When GdRu2Ge2 (I4/mmm) (-1% biaxial strain in the (001) plane) is calculated with SevenNet-0 (machine-learned potential), the volume is 18 Å³ per atom.